We ran r²SCAN+rVV10 on a C atom (bonded to 2 F, and to O and Ti of the surface) of intact adsorbed CF2 on O/TiN(111) (1 ML in bulk-continuation N sites, 1/3 of the O present as OH) (θ = 1.08 nm⁻²) (remark: an idealized termination; at best metastable, as a reacted form is lower) and found that its length of the C–F bond is 1.37 Å, its C–O(surf) bond length is 1.38 Å, its C–Ti(surf) bond length is 2.12 Å and its height relative to the topmost heavy atom of the surface before adsorption is 1.0 Å.

We ran r²SCAN+rVV10 on a C atom (in C4F3; bonded to F and C, and to N of the surface) of reacted hexafluorobutadiene (split into 3 × F (on Al) and C4F3 (on Al and N)) on clean AlN(10-10) (θ = 1.08 nm⁻²) (remark: other products may be lower) and found that its length of the C–F bond is 1.30 Å, its r(C-C) is 1.54 Å, its C–N(surf) bond length is 1.27 Å and its height relative to the topmost heavy atom of the surface before adsorption is 1.2 Å.